r2SCAN+rVV10 run on ottemannite Sn₂S₃ [Pnma, No. 62] finished: density = 4.67 g/cm³, energy above competing phases = -1 meV/atom, cohesive energy = 3.75 eV/atom [expt.: density 4.87 g/cm³ (ottemannite, synthetic)]
r2SCAN run on ScZrCN [P4/mmm, No. 123] finished: formation energy = -1.54 eV/atom
r2SCAN run on AgSi₄As₃ [P4̄3m, No. 215] finished: formation energy = 0.24 eV/atom
r2SCAN run on Sr2Sn2V4WMoO22 [P1] finished: calculated least direct gap = 3.09 eV
r2SCAN run on Fe₂Co₃NiAlSi [R3m, No. 160] finished: largest atomic moment = 3.11 μB, magnetisation = 1.44 T, size of the spin polarisation at Fermi level = 62 %, lead of parallel spins over the best other order = 19 meV per magnetic atom
HSE06 run on SrCoN [P4/mmm, No. 123], temperature: 300 finished: share of the heat-carrying phonons' scattering that is by four-phonon collisions at 300 K by the Boltzmann equation in HSE06 = 11.1 %, free path beyond which half of the heat is carried at 300 K by the Boltzmann equation in HSE06 = 47.5 nm
r2SCAN run on ScAlCTe [P41] (remark: without LO-TO splitting) finished: highest zone-center phonon = 752 cm-1
r2SCAN run on Sc₃BeB₅ [P6̄2m, No. 189] finished: volume = 10.6 Å³/atom